With r²SCAN, we obtain for N1 Ni2 Zr4 (Fd-3m) an elastic shear modulus of 74 GPa and an E of 192 GPa.
With r²SCAN, we obtain for SrCaN2 (C2/m) a bulk modulus B0 of 55 GPa.
Calculations on Ag1 In7 Rb2 (P4mm) with r²SCAN yield a volume of 30.1 Å3/atom.
Calculations on Cd15 Mg8 S8 Se16 Sn1 (P1) with HSEsol yield a volume of 26.2 Å3/atom.
With r2SCAN+rVV10, we obtain for ordered Cd0.25Zn0.75Se (P-43m) (remark: no self-trapped carrier was found) a self-trapping energy of the hole polaron of 0.00 eV.
With HSE06, as a correction to r2SCAN, we obtain for the O16 Ra1 Sm2 W4 (001) surface (C2/c) (remark: 4f levels left out) an electron affinity (EA) from the HSE06 hybrid functional of 1.41 eV and a HSE06 ionization potential of the most stable surface of 6.93 eV.
Calculations on the Si2 Y3 (301) surface (P4/mbm) with r²SCAN yield a work function of 3.36 eV.
Calculations on YBi7Ti16O44 (P1) with r2SCANh yield a theoretical band gap including spin-orbit coupling of 3.43 eV, a ρ of 6.09 g cm⁻³ and a signed distance to the hull of all other phases (positive above) of 13 meV per atom.